Formula; Space group; System; Functional; Mean discharge potential against lithium with a lower cut-off of 0.05 V [V]; Li storage capacity down to 0.05 V [mAh/g]; Volume change on Li uptake down to 0.05 V [%]
MnSn2Te4; R-3m; metal: Li, role: anode; r²SCAN+rVV10; 0.96; 551; 127